Computed values

Formula & Space group & Case & Functional & Result \\
\hline
Cu2MgTiO4 & P2/m & - & r²SCAN+U & bulk modulus K 150 GPa \\
SrAcGaTiO6 & P42/mmc & - & PBE0 & calculated VBM–CBM gap 5.6 eV \\
triclinic Sn$_{2}$LaPbSiP$_{3}$S$_{12}$ & P1, No. 1 & - & r²SCAN & ρ 3.80 g cm⁻³; E$_{hull}$ (compound itself excluded from the hull) 15 meV/atom; cohesive energy per atom 3.94 eV/atom \\
triclinic yttrium tungstate & P$\bar{1}$, No. 2 & temperature: 300 & Boltzmann equation in PET-MAD, on a structure that the potential relaxed and DFT didn't & mean lattice thermal conductivity κ$_{L}$ at 300 K (BTE, machine learning potential) 1.44 W/(m K); phonon thermal conductivity in the direction of highest conductivity at 300 K from Boltzmann transport calculations with an ML potential 1.57 W/(m K); lattice thermal conductivity along the least conductive direction at 300 K (BTE, machine-learned potential) 1.22 W/(m K); max/min LTC anisotropy at 300 K (MLIP-BTE) 1.28; average lattice thermal conductivity without isotope scattering at 300 K from the Boltzmann transport equation with a machine-learned interatomic potential 1.44 W/(m K); mean relative phonon linewidth at 300 K (BTE, machine-learning potential) 3.46 % \\